Formula  Space group  Functional  Energy of mixing from Zr2GeSiO8 and Pb2GeSiO8 in the I-4 structure [meV/atom]
ZrPbGeSiO8  No. 82  PBEsol  -5.490